According to DFT-r2SCAN, LuFe2Si2 (I4/mmm) has a rigidity modulus of 70 GPa and a modulus of elasticity of 178 GPa.
According to DFT-PBE, MnCr3N4 (P-6m2) (spin polarization neglected) has a rigidity modulus of 205 GPa and a modulus of elasticity of 516 GPa.
At the DFT-r2SCAN level, L10 PtZn shows a rigidity modulus of 71.9 GPa and a modulus of elasticity of 192 GPa.
According to DFT-r2SCAN, Ni3AlO3N (Pm-3m) has a rigidity modulus of 110 GPa and a modulus of elasticity of 284 GPa.